DFT results

At the DFT-r2SCAN level, rock-salt ScAs shows a DOS within ~0.2 eV of E_F of 0.108 states/eV per atom, a G_VRH of 61.77 GPa, a Hill Young's modulus E_H of 151.5 GPa, a stiffness matrix element C11 of 205.4 GPa, a stiffness matrix element C12 of 35.50 GPa and a stiffness matrix element C44 of 49.79 GPa.
According to PBE+rVV10L, B2 ScAg [Pm-3m] has a DOS within ~0.2 eV of E_F of 0.851 states/eV per atom, a ⟨v_F⟩ of 4.410 10⁵ m/s, a direction-averaged Drude plasma frequency of 4.884 eV and a product of resistivity and electron mean free path, averaged over directions of 10.52 10⁻¹⁶ Ω m².